Simulation summary

Q: What does PBEsol give for anatase TiO2 co-doped with 1 La on Ti and 1 Cl on O sites per 16 formula units (energetically preferred among sampled configurations, mechanically free) (remark: the same calculation in r2SCAN+rVV10 missed its lab check; the rutile cell can't hold a distortion that may lower it; these methods wrongly put other TiO2 phases below rutile)?
A: The energy relative to the rutile phase is -15.1 meV per formula unit.

Task: estimate the HSE06 on r²SCAN+rVV10 geometries result for an α-PbO2-type TiO2 supercell of 16 formula units with 3 Ti replaced by V and another 1 by Li (energetically preferred among sampled configurations, mechanically free) (remark: the same calculation in r2SCAN+rVV10 missed its lab check; these methods wrongly put other TiO2 phases below rutile; the α-PbO2-type cell's phonons weren't tested).
Answer: energy relative to the rutile phase 1.5 meV per formula unit

Task: estimate the LDA result for anatase TiO2 with 1 B for Ti and 1 F for O in 16 formula units (lowest arrangement found, stress-free) (remark: the same calculation in r2SCAN+rVV10 missed its lab check; the rutile cell can't hold a distortion that may lower it; these methods wrongly put other TiO2 phases below rutile).
Answer: energy relative to the rutile phase -1.1 meV per formula unit